Computed values

| crystal | space group | case | method | remark | surface energy [J/m2] |
|---|---|---|---|---|---|
| Ca3CuN2O | P4/mmm | (110) surface, 12.3 Å film | BEEF-vdW | doubtful: it includes the strain energy of another functional's geometry | 0.7 |